First-principles data

Compound; System; Theory; Remark; Solute binding energy relative to a substitutional site in bulk Ru, negative if bound [eV]
silver at the (10-13)[1-210] symmetric tilt grain boundary in hcp ruthenium; substituting for Ru 3.6 Å from the boundary plane, one solute atom per 0.67 nm²; r²SCAN; this method missed its lab check; -0.16